## marcasite-type RhN2, uniaxial [010] strain of +1.6%
r2SCAN meta-GGA results
density of states within about 0.2 eV of the Fermi level: 0.520 states/eV per atom
energy relative to the unstrained cell: 4.065 meV/atom
uniaxial stress, positive in tension: 9.150 GPa

## La2NiAl4Ge2 (I4/mmm), +2.4% biaxial strain parallel to (100)
PET-OMat-S (machine-learned potential) results
energy relative to the unstrained cell: 10.94 meV/atom
mean in-plane stress, positive in tension: 3.521 GPa

## Ti10B5CSi4 (Pm)
DFT (PBEsol) results
calculated band gap: 0.00 eV

## FeRhPdGa (F-43m)
OFR2 results
density of states within about 0.2 eV of the Fermi level: 0.802 states/eV per atom
mean Fermi velocity: 2.577 10⁵ m/s
spin polarisation near the Fermi level: -59.49 %
largest spin moment on one atom: 3.043 μB

## Fe3Ir4Si (I4/mmm)
r2SCAN meta-GGA results
remark: not the ground state; doubtful: it relaxed to a cell whose proportions differ from the given one's by over 8%
transverse speed of sound in a polycrystal: 2.470 km/s
elastic Debye temperature: 347.4 K

## Ti8CuPdZn2 (I4/mmm)
DFT (PBEsol) results
elastic constant C33: 154.8 GPa
elastic constant C44: 96.60 GPa
Poisson's ratio (Hill average): 0.323
longitudinal speed of sound in a polycrystal: 5.796 km/s
transverse speed of sound in a polycrystal: 2.965 km/s
elastic Debye temperature: 396.8 K

## Sr3Fe2O5 (Cmmm)
optPBE-vdW results
calculated band gap: 0.00 eV

## SnC2N4 (Pn-3m)
MACE-MPA-0 (machine-learned potential) results
remark: without LO-TO splitting
top optical phonon: 2321 cm⁻¹

## La2CrAlO6 (P4/mmm)
r2SCAN+rVV10 results
remark: not the ground state
net moment: 0.30 μB per atom

## La2CoNiCu2Si4 (P4mm), +1.5% biaxial strain parallel to (110)
r2SCAN meta-GGA results
remark: doubtful
density of states within about 0.2 eV of the Fermi level: 0.502 states/eV per atom

## Ni12AlAgCu2 (P-1), -1.5% biaxial strain parallel to (010)
DFT (PBEsol) results
net moment: 0.30 μB per atom

## SnTe3 (P4/nmm), initial symmetry P4/nmm
r2SCAN meta-GGA results
density of states within about 0.2 eV of the Fermi level: 0.425 states/eV per atom